LAK ΔSCF on r2SCAN geometries run on amorphous InGaZnO4, In atom (neighbours O at 2.11, 2.17, 2.20, 2.32 and 2.40 Å; H at 1.82 Å; nearest metal Ga at 3.04 Å; 1.82 Å from the defect) at an O vacancy holding one H (charge -1; as H on metal; the missing O was bonded to 2 In and 1 Ga; nearest metals In at 1.9 Å, In at 2.5 Å, Ga at 3.1 Å, Ga at 3.7 Å and Ga at 3.8 Å) (remark: not checked against measurements; a learned potential made the glass; it may ionize in a larger cell; metals trap two of the electrons, and in HSE06 such forms are almost never as stable as charge +1; without the cell's charged background, about 0.2 eV higher per unit of positive charge) finished: core-electron binding energy shift ΔCEBE of In 3d from the In mean in the defect-free film = -0.44 eV
HSE06 ΔSCF on r2SCAN geometries run on bixbyite In2O3, O-W pair (O_i–W_In), charge +3, on the In site with 6 O at 2.13 to 2.23 Å, atom: In with 6 O at 2.08 to 2.39 Å, 3.4 Å from the defect (remark: such values missed their lab check, which had only other elements) finished: ΔEB(In 3d) relative to the same site in the perfect lattice = 1.30 eV, In 3d core-level binding energy shift relative to the average over In sites in the perfect crystal = 1.32 eV